Q: What does HSE06 hybrid DFT give for ordered MgSn₀.₅Ge₀.₅O₃ (R3, #146) (remark: doubtful: it includes the strain energy of another functional's geometry)?
A: The energy of mixing ΔE_mix (reference states: MgGeO₃ and MgSnO₃, both in space group R3̄) is 12.53 meV/atom.

Q: What does r2SCAN meta-GGA give for NiZnScY (F4̄3m, #216)?
A: The volume is 18.9 Å^3/atom.

Task: estimate the HSE12 result for Al₂Ga₃N₄P (R3m, #160) (+1% (101̄0) biaxial strain).
Answer: volume 12.6 Å^3/atom

Q: What does DFT (PBEsol) give for NiIrV (P6₃/mmc, #194)?
A: The density of states within about 0.2 eV of the Fermi energy is 0.968 states/eV per atom, the Voigt–Reuss–Hill shear modulus is 119.5 GPa, the Hill Young's modulus EH is 314.8 GPa, the elastic constant C11 is 478.9 GPa, the elastic constant C12 is 239.8 GPa and the elastic constant C13 is 139.7 GPa.